DFT results

compound	space group	case	functional	result
MnAl3	I4/mmm	-	r2SCAN	Fermi velocity (RMS average) 4.72 10⁵ m/s; Drude plasma frequency for E ∥ a 4.26 eV; unscreened plasma frequency along b 4.26 eV; plasma frequency along the c axis 3.40 eV
CdZn3O4	P3m1	-	r2SCAN	average volume per atom 12.8 Å3/atom
HfVP (0 0 1) surface	Pnma, No. 62	-	r2SCAN	work function φ 4.04 eV
Pb2UO5	P2_1/c, No. 14	-	r2SCAN+rVV10	net magnetic moment μ 0.00 μ_B/atom
Mg2Rh5SiB2	P4/mbm	(310) surface	r2SCAN	E_surf 2.21 J/m^2
ordered Mg0.25Hg0.75S	P-43m, No. 215	-	HSE06	calculated direct gap E_g^dir 1.34 eV; calculated E_g^SOC 1.33 eV
Cd2Sn2SbP3	C2	-	HSE06	calculated bandgap energy 0.77 eV
Ti5NbC4	C2/m	(11-2) surface	r2SCAN	E_surf 1.88 J/m^2